DFT results

1. YScN2 (I4_1/amd, no. 141): GGA-PBEsol Voigt–Reuss–Hill shear modulus 137.3 GPa, aggregate Young's modulus Y (VRH) 331.1 GPa, elastic stiffness coefficient c11 369.2 GPa, elastic stiffness coefficient c12 89.74 GPa, elastic stiffness coefficient c13 95.28 GPa, elastic stiffness coefficient c33 390.1 GPa
2. AgCuAl (P3m1, no. 156): EAM (force field) Voigt–Reuss–Hill shear modulus 37.22 GPa, aggregate Young's modulus Y (VRH) 101.2 GPa, elastic stiffness coefficient c11 180.6 GPa, elastic stiffness coefficient c12 95.32 GPa, elastic stiffness coefficient c13 84.27 GPa, elastic stiffness coefficient c33 192.5 GPa
3. Ta2WC3 (Cmcm, no. 63): PET-OMat-S (machine-learned potential) Voigt–Reuss–Hill shear modulus 182.6 GPa, aggregate Young's modulus Y (VRH) 461.0 GPa
4. ordered In0.5Ga0.5S0.5Se0.5 (Pm, no. 6): SevenNet-l3i5+D3(BJ) (machine-learned potential) Voigt–Reuss–Hill shear modulus 12.65 GPa, aggregate Young's modulus Y (VRH) 33.61 GPa, VRH Poisson's ratio 0.329